## C₂₈H₂₈Br₂N₂O₁₂ (space group No. 2)
r²SCAN+rVV10 results
mean Bader basin volume (C): 9.5 Å³
mean Bader basin volume (H): 4.1 Å³
mean Bader basin volume (O): 18.0 Å³
mean Bader basin volume (N): 12.8 Å³
mean Bader basin volume (Br): 33.0 Å³

## Rh3Zn (space group Cmmm)
r²SCAN results
electrons per atom (filled shells, Rh 4d): 8.3
band centre from the Fermi level (filled shells, Rh 4d): -2.63 eV
electrons per atom (filled shells, Zn 3d): 10
band centre from the Fermi level (filled shells, Zn 3d): -7.09 eV

## SrCa₂LaRh (space group No. 123)
r²SCAN results
remark: metallic, and in good metals electrons carry most of the heat
bulk over shear modulus: 1.89
longitudinal sound speed: 3.79 km/s
transverse sound speed: 2.11 km/s
mean sound speed: 2.35 km/s
Debye temperature: 210 K
minimum lattice thermal conductivity: 0.40 W/(m K)

## Ca₂Mn₂N₃ (space group No. 12)
r²SCAN results
absorption of a small sphere in water (400 to 700 nm): 17 μm²/μm³
absorption of a small sphere in water (700 to 1350 nm): 7.0 μm²/μm³

## YPd₂Sb (space group No. 225)
r²SCAN results
wavelength (dip in reflectance): 390 nm
reflectance (dip in reflectance): 29 %

## La₂RhIrGe₂ (space group No. 26)
r²SCAN results
nearest neighbours (Ir–Ge): 2.56 Å
nearest neighbours (Rh–Ge): 2.61 Å
nearest neighbours (La–Rh): 2.92 Å
nearest neighbours (La–Ir): 2.94 Å

## Tl₄Sc₃PaTe₈ (space group No. 166)
r²SCAN+rVV10 results
nearest neighbours (Sc–Te): 2.96 Å
nearest neighbours (Pa–Te): 3.08 Å
nearest neighbours (Tl–Te): 3.34 Å

## Li₆AuSn (space group No. 166)
r²SCAN results
nearest neighbours (Li–Au): 2.66 Å
nearest neighbours (Li–Li): 2.66 Å
nearest neighbours (Li–Sn): 2.83 Å

## Hf₂ZrN (space group No. 52)
r²SCAN results
interband ε2 (3 eV): 11
interband ε2 (5 eV): 7.8

## Ti₅WIr₄ (space group No. 123)
r²SCAN results
interband ε2 (3 eV): 21
interband ε2 (5 eV): 16

## beta-Er(BH₄)₃
r²SCAN shifted to the HSE06 gap results
onset of direct absorption at 10 per μm: 6.14 eV
direct absorption at 589 nm: 0.00 per μm
efficiency of an ideal solar cell 0.5 μm thick by direct absorption: 0.0 %

## BaSr3Bi2O (space group I4mm)
r²SCAN+rVV10 results
bulk modulus: 38 GPa